crystal, case, method, remark, result
reaction NiCp(NO)* → Ni(NO)* + (Cp)* on Ni/Si-terminated NiSi(010) (axes b < a < c), -, r²SCAN+rVV10//rev-vdW-DF2, "the same calculation in rev-vdW-DF2 missed its lab check; no saddle, and the path may rise further", energy of the proposed path's top above the adsorbed reactant 0.97 eV; energy of the proposed path's top relative to the gas-phase reactant -2.35 eV
RhF6(ads) → RhF5(ads) + F(ads) on Rh(111) at an O precoverage of 9.9 nm⁻², 1.01 nm² cell, rev-vdW-DF2, "this method missed its lab check on clean surfaces' barriers; the layer rearranges into a higher form than its reference, and a lower one may exist; the barrier may be too high, as the path starts above the reactants' lowest state; the search may have missed a lower arrangement of the layer; no saddle was found on the path", energy of the proposed path's top above the adsorbed reactant 1.36 eV
dissociation of SiHBr2* into SiBr2* and H* on Si-terminated hexagonal MoSi2(10-11), -, RPBE//rev-vdW-DF2, "the surface itself rearranges; a bond is so stretched that an adsorbate may be little more than its pieces; no saddle, as the path falls straight to the products; the top lies below the separated reactants or products", energy of the proposed path's top above the adsorbed reactant -0.10 eV
Hf(NH2)I(a) → Hf(NH2)(a) + I(a) on HfN(100)-Hf/N, -, optB88-vdW//rev-vdW-DF2, "the same calculation in rev-vdW-DF2 missed its lab check; close to its periodic image, so may depend on the cell's size; no saddle was found on the path; the top lies below the separated reactants or products", energy of the proposed path's top above the adsorbed reactant 0.71 eV
reaction Ru(C2H5)Cp(CO)2* → Ru(C2H5)(CO)2* + (Cp)* on Ru(0001) precovered with 1.3 (Cp) per nm², 1.59 nm² cell, rev-vdW-DF2, "this method missed its lab check on clean surfaces' barriers; no saddle, and the path may rise further", energy of the proposed path's top above the adsorbed reactant 0.18 eV; energy of the proposed path's top relative to the gas-phase reactant -2.56 eV
reaction Zr(CH3O)(MeCp)2* → Zr(CH3O)(MeCp)* + (MeCp)* on Al-terminated D023-ZrAl3(110), -, rev-vdW-DF2, "this method missed its lab check; the barrier may be far too high, as the path may not begin at the reactant's lowest pose; no saddle was found on the path", energy of the proposed path's top above the adsorbed reactant 0.59 eV